Computed values

| compound | case | method | remark | result |
|---|---|---|---|---|
| SiO2(101) (α-cristobalite, 4.9 single silanols/nm²) | band of the Si-O stretch of OH bonded to Hf and Si (one mode per cell) at the reacting site after the step Hf-O-H* + HfCl4 → Hf-O-HfCl3* + HCl (earlier: HfCl4 binds at O-H and loses Cl as HCl, then H2O replaces the grafted group's Cl with OH, releasing HCl (three times)), 1.6 nm² per periodic cell | r2SCAN+rVV10 | the product may have lower forms | mean length of the bonds involved in the stretch 1.686 Å; longitudinal Cartesian force constant between the bonded atoms 17.4 eV/Å² |
| amorphous Si3N4 surface terminated with 4.3 NH2 and 4.3 NH groups per nm² | band of the antisymmetric N-H stretch of NH2 bonded to Si (the lower in wavenumber of 2 such; one mode per cell) at the reacting site before the step N-H* + Hf(NMe2)4 → N-Hf(NMe2)3* + HNMe2, 1.2 nm² per periodic cell | rev-vdW-DF2 | one small patch, and a learned potential made the glass | mean length of the bonds involved in the stretch 1.023 Å |